Crystal  Space group  System  Functional  Remark  Ionisation energy [eV]
YScIn$_{2}$N$_{4}$  P4mm  (110) face, thickness t = 11.7 Å  HSE12s  -  4.28
TiCu$_{3}$O$_{4}$  Cm  (010) face, thickness t = 5.9 Å  HISS  -  6.58
LaAgO  P4/nmm  (100) surface, 6.0 Å film  HISS+SOC  -  2.21
In$_{3}$SeF$_{7}$  -  sheet  DFT-LDA  doubtful  7.67
Ca$_{2}$SCl$_{2}$  R-3m  sheet, 2-layer slab  HSE06+D3  -  7.80
AgCd$_{2}$AlO$_{4}$  I-42m  (100) face, thickness t = 5.1 Å  HSE12s  doubtful: this k-mesh is coarse for a metal  7.22
CsTiO$_{6}$I  P312  (11-20) face, thickness t = 10.4 Å  GGA-PBEsol  -  7.45
CdInPS  R3m  (11-20) face, thickness t = 6.2 Å  r²SCAN  -  5.77
HfPo  P63/mmc  (10-10) surface, 6.4 Å film  r2SCAN+SOC  -  3.67
Pd$_{2}$TeSe$_{6}$  P-31m  (11-20) face, thickness t = 10.1 Å  GGA-PBEsol  -  4.82
GaAl4P4As  Imm2  (100) surface, 3.9 Å film  TASK  -  6.23
Ca$_{2}$LaTaO$_{6}$  C2/m  (010) face, thickness t = 8.8 Å  r2SCAN+D3(BJ)-ATM  doubtful: the cells may differ in a second way, such as a distortion that only some of them made, so their differences needn't come from the stated change  6.23
Cd$_{3}$Hg$_{2}$S$_{4}$Te  Imm2  (010) face, thickness t = 8.5 Å  GGA-PBEsol  -  5.06
InGa$_{4}$Sb$_{5}$  I-4  (100) face, thickness t = 19.6 Å  HSE  -  4.85
La$_{2}$YIn$_{3}$Te$_{6}$  C2/m  (010) face, thickness t = 6.7 Å  r²SCAN  -  3.69
CsCuF$_{3}$  P4/mbm  (100) face, thickness t = 9.7 Å  r2SCAN+rVV10  -  6.56